Calculated properties

LC-ωPBE-D3(BJ)/SMD//B3LYP-D4 gives the oxidation of the Si-Si bond in the silicon cluster model SiF₃-SiH₂SiH₃ by H₂O₂ in aqueous solution (3 additional explicit water molecules, 1 M etchant, stepwise oxidation) (remark: this method missed its lab check; the change with temperature is unreliable) a log10 of the reaction rate per bond in 1/s from the Eyring equation at 80 °C with 1 M etchant of 0.0.

PBE0-D3(BJ)/SMD//B3LYP-D4 predicts that Si-Si bond breaking in SiF₂-Si by HF₂⁻/NH₄⁺ in water, edge site, ten-atom Si cage with H termination, (100)-face cluster model (associative reaction path, 1 M etchant as a preformed complex, 3 added explicit waters) (remark: this method missed its lab check; the change with temperature is unreliable) has a base-10 logarithm of the per-bond Eyring rate in s⁻¹ at 80 °C and a pre-associated etchant concentration of 1 mol L⁻¹ of 2.5.

ωB97M-V/C-PCM//B3LYP-D4 gives the aqueous cleavage of the Si-B bond of SiH2(OH)-BH3⁻ (a cluster model of boron-doped silicon) by HF with H3O⁺ (3 further explicit waters, etchant at 1 mol/L, its parts already together, direct path with no adduct) (remark: this method missed its lab check; the change with temperature is unreliable) a base-10 logarithm of the per-bond Eyring rate in s⁻¹ at 80 °C and a pre-associated etchant concentration of 1 mol L⁻¹ of 3.6.

ωB97M-V/SMD//B3LYP-D4 gives In–As bond cleavage in InCl₂(H₂O)-AsH₂ (a cluster model of InAs) by H₃PO₄ in aqueous solution (microsolvated by 3 extra waters, 1 mol/L etchant, metal binds the entering ligand first) (remark: this method missed its lab check; the metal has fewer neighbors than in many solids, so may react far more easily than its film; the metal may hold too few waters; ωB97M-V's barriers on metals are below measured ones) a log10 of the reaction rate per bond in 1/s from the Eyring equation at 25 °C with 1 M etchant of 0.9.